Calculated properties

interstitially incorporated H close to where the SiO$_{2}$ film meets the 4H-SiC(1$\bar{1}$00) substrate, within amorphous SiO$_{2}$, 1.8 Å off interface 2, attached to 1 O in charge state q = +1, to 1 C in charge state q = -1
functional: HSE
remark: one site in one model; the H stays a proton, with its electrons on the stack's own atoms; not converged with the cell's size; its depth differs with its charge; this method missed its lab check
transition level above valence band of 4H-SiC (0/-1): 0.95 eV
transition level below conduction band of 4H-SiC (0/-1): 2.18 eV
transition level above valence band of amorphous SiO2 (0/-1): 3.40 eV
transition level below conduction band of amorphous SiO2 (0/-1): 4.07 eV

zinc-blende AsGa, Ga-site Ag (Ag$_{\mathrm{Ga}}$), ground-state configuration in each charge state
functional: HSE
relaxation volume (charge 0): 5.7 Å³
slope of the formation energy with tensile biaxial strain in the (001) plane (charge 0): -30 meV/%
slope of the formation energy with tensile strain under uniaxial stress along [110] (charge 0, minimum over orientations): -39 meV/%
slope of the formation energy with tensile strain under uniaxial stress along [110] (charge 0, maximum over orientations): 10 meV/%

F-43m CdTe host with sodium incorporated at 6.25% of the cadmium lattice positions (9.0×10²⁰ cm⁻³), periodically repeated neutral impurity, at the pure host's r2SCAN+rVV10 lattice constants, SOC not included
functional: r²SCAN
remark: not checked against measurements
band velocity relative to the undoped band's (corrected for the array's band folding, at the Fermi surface): 0.89
spectral weight kept by the unfolded band (at the Fermi surface): 88 %
share of the band on Na (at the Fermi surface): 0.2 %
share of the band on the replaced atom before doping (at the Fermi surface): 1.0 %

a shorted capacitor of polar (Pca21) Hf0.5Zr0.5O2 (001) between W(110) electrodes, 8 cation planes thick, ordered alloy, at -2% biaxial strain, bcc W strained to fit the film, abrupt single-domain model, polarization counted from cubic fluorite
functional: LDA on r2SCAN+rVV10 geometries
remark: not checked against measurements
out-of-plane electric field in the film (negative if it opposes the polarization): 2.0 MV/cm

amorphous InGaZnO4 (cooled at 3 K/ps), Ga atom (bonded to 4 O; 3.93 Å from the defect) at an O vacancy holding two H (charge 0; as two H on metals; the missing O was bonded to 2 In and 2 Zn; nearest metals In at 2.0 Å, Zn at 2.0 Å, Zn at 2.2 Å, In at 2.7 Å and Ga at 3.3 Å)
functional: r²SCAN
remark: not checked against measurements; a learned potential made the glass; with the core hole its sign may differ
initial-state Ga 1s binding-energy shift (relative to its element's mean in the defect-free film): 0.13 eV
initial-state Ga 1s binding-energy shift (relative to the same atom without the defect): -0.13 eV

O vacancy in the interfacial region of orthorhombic HfO$_{2}$(100) on amorphous SiO$_{2}$, 4.5 Å into orthorhombic HfO$_{2}$ from interface 2, site bonded to 3 Hf
functional: HISS
remark: one site in one model; shallow levels aren't counted
stable charge with the Fermi level at the VBM of orthorhombic HfO2: 2 e
stable charge with the Fermi level at the CBM of orthorhombic HfO2: -2 e

β-N$_{4}$Si$_{3}$, vacancy–C defect pair (V$_{\mathrm{N}}$–C$_{\mathrm{N}}$), first N site 3-coordinate by Si, mean 1.73 Å, second N site 3-coordinate by Si, mean 1.74 Å, spin-only moments 0 μB (charge 0) and 1 μB (charge -1)
functional: HISS
remark: this method missed its lab check
transition level above valence band (0/-1): 4.12 eV
transition level below conduction band (0/-1): 2.51 eV

SiHMe3 adsorbed on fluorinated bixbyite Y2O3(111), with 3.1 bridging F per nm², adsorbed without dissociation, 0.52/nm²
functional: RPBE-D3//r2SCAN+rVV10
remark: not checked against measurements
adsorption energy (negative if bound): -0.85 eV

otherwise H-covered Ge(001) with a (2×1) reconstruction, reaction CH3* + H* → CH4(g) (recombinative desorption) at neighbouring atoms of two dimers in one row (Ge-CH3 and Sn-H), lateral cell area of 2.56 nm²
functional: HSE06-D3(BJ)//r2SCAN+rVV10
remark: r2SCAN+rVV10 missed its lab check on barriers
activation barrier: 2.36 eV
reverse barrier (from the adsorbed products): 1.65 eV

NTi [Fm$\bar{3}$m], atomic chlorine adsorbed on the (100) surface, (501) vicinal slab, no reconstruction, steps ∥ [010], terraces 10.5 Å across, 1 Cl/8.4 Å of step, mid-terrace adsorption with 1-fold bonding to terrace Ti
functional: GGA-PBEsol
remark: not checked against measurements
energy relative to its best terrace site: 0.05 eV

rutile TiO2 [P42/mnm], Co on Ti's site, charge +1, spin 1, about C1 symmetry, nucleus: O with 3 Ti at 1.93 to 1.98 Å, 2.81 Å from the atom with the most spin
functional: HSE
remark: this charge is never the stable one
principal ¹⁷O hyperfine value (smallest in size): 0.02 MHz
principal ¹⁷O hyperfine value (middle in size): -0.33 MHz
principal ¹⁷O hyperfine value (largest in size): -5.17 MHz
core-polarization part of the isotropic ¹⁷O hyperfine coupling: 1.34 MHz

Ir(111), with a quarter layer of O in fcc hollows (2×2), N atom (bonded to H and 2 C, and to Ir of the surface; donating an H bond to O) of intact adsorbed HNEt2, coverage 0.98 per nm²
functional: r2SCAN+rVV10
bond length N-H: 1.02 Å
bond length N-C: 1.49 Å
bond length N-Ir (to the surface): 2.23 Å
hydrogen-bond length from H to its acceptor (donated to O): 2.01 Å
height above the adsorbate-free surface's top heavy atom: 1.1 Å

monoclinic HfO$_{2}$ [P2$_{1}$/c], Zr–S defect pair (Zr$_{\mathrm{Hf}}$–S$_{\mathrm{O}}$), charge +1, spin 1/2, on the O site with 3 Hf at a mean 2.08 Å, about C1 symmetry, nucleus: Zr with 6 O at 2.04 to 2.23 Å and 1 S at 2.89 Å, part of the defect, 2.89 Å from the atom with the most spin
functional: PBEsol on HSE06 geometries
remark: this charge is never the stable one; the isotropic part is numerically unsure by about 3 MHz; the isotropic part lacks core polarization
isotropic ⁹¹Zr hyperfine coupling a: -3.58 MHz

a free-standing (001) film of 6 cation layers cut from polar orthorhombic (Pca21) Hf0.5Zr0.5O2, polar axis c, Hf and Zr in alternate planes, 1×2 cell, with 2 × (OH⁻ added on the positive face and H⁺ added on the negative face), doped with 2 Dy for Hf and 1 O vacancy per 53 Å² cell, dopants in the outermost cation layer at the polarization's negative face
functional: one-shot HSE06 on r2SCAN+rVV10 orbitals and geometries
remark: the same calculation in r2SCAN+rVV10 missed its lab check; includes a lasting rearrangement of the host; includes the doped film's leaving its phase with the dopants in the middle; includes a move of the O vacancy to the surface with the dopants in the middle
segregation energy from the film's middle (negative if favorable): 0.207 eV per Dy

In-Ga-O in the amorphous phase (In:Ga at. ratio 1:5), Ga atom (neighbours O at 1.82, 1.84 and 1.88 Å; H at 1.59 Å; nearest metal Ga at 2.87 Å; 1.59 Å from the defect) at an O vacancy holding two H (charge +2; as one H on metal and a hydroxyl; the missing O was bonded to 3 Ga; nearest metals Ga at 1.8 Å, Ga at 2.1 Å, Ga at 2.1 Å, Ga at 3.1 Å and Ga at 3.6 Å)
functional: r²SCAN
remark: such values missed their lab check; a learned potential made the glass
quadrupole coupling C_Q of ⁷¹Ga: 17.6 MHz
field-gradient asymmetry η: 0.59

surface reaction SiCl$_{3}$N(CH$_{3}$)$_{2}$(a) → N(CH$_{3}$)$_{2}$(a) + SiCl$_{3}$(a) on NiSi(010) terminated by both Ni and Si atoms (cell with b < a < c)
functional: r2SCAN+rVV10//rev-vdW-DF2
remark: the same calculation in rev-vdW-DF2 missed its lab check; a lower path, on which other bonds change too, may exist; only an estimate, as no saddle converged
activation barrier from the adsorbed reactant: 0.24 eV
energy of the transition state relative to the gas-phase reactant: -0.53 eV